the product complex (PC) for the ligand exchange PtF6(g) + AlCl3(g) → PtClF5(g) + AlCl2F(g) (spin triplet) was studied in ωB97M-V//ωB97X-D3(BJ) (remark: not checked against measurements; strong spin-orbit coupling is left out), where its enthalpy relative to the separated reactants at 298 K equals -291.2 kJ mol⁻¹.

Within transition-state theory on HSE06-D3(BJ)//r2SCAN+rVV10 with a ωB97M-V cluster correction, the etch step (*O)2SiF2 + CHF3(g) → (*O)SiF3 + *OCHF2 (CHF3 breaking the Si-O back bond) on α-quartz SiO2(0001) surface with 9.7 geminal OH groups per nm² (supercell cross-section 1.44 nm²) (remark: r2SCAN+rVV10 missed its lab check on barriers) is found to have a log10 of the elementary-step rate per free surface site in s⁻¹ from the gas at p = 1 Torr and T = 25 °C of -48.0, a log10 of the elementary-step rate per free surface site in s⁻¹ from the gas at p = 1 Torr and T = 250 °C of -27.3, a log10 of the elementary-step rate per free surface site in s⁻¹ from the gas at p = 1 Torr and T = 600 °C of -16.1, a log10 of the elementary-step rate constant in s⁻¹ from the adsorbed state at T = 25 °C of -41.9, a log10 of the elementary-step rate constant in s⁻¹ from the adsorbed state at T = 250 °C of -19.6 and a log10 of the elementary-step rate constant in s⁻¹ from the adsorbed state at T = 600 °C of -7.7.

Within r2SCAN + Boltzmann transport with a constant mean free path, elemental antimony (Sb) [Pm-3m, no. 221] (cell and coordinates from the r²SCAN meta-GGA) (remark: not checked against measurements; without dispersion, so weakly bound layers or chains may lie too far apart; the lattice has imaginary phonons at 295 K in one or more functionals) is found to have a transverse Lorentz-force magnetoresistance Δρ/ρ (mean over three axes, B × MFP = 100 T nm) of 0.89 %, a transverse Lorentz-force magnetoresistance Δρ/ρ (mean over three axes, B × MFP = 1000 T nm) of 23 %, an orbital LMR at B × MFP = 100 T nm (mean of three axes) of 0.16 % and an orbital LMR at B × MFP = 1000 T nm (mean of three axes) of 3.9 %.

a single Ir adatom on free-standing pristine monolayer h-BN under 6% biaxial tensile strain (adatom binding site, substrate supercell of 72 atoms) was studied in r2SCAN+rVV10, where its HOMO energy relative to the vacuum level on the atom's side equals -5.25 eV and its LUMO level, with the atom-side vacuum level as zero equals -4.07 eV.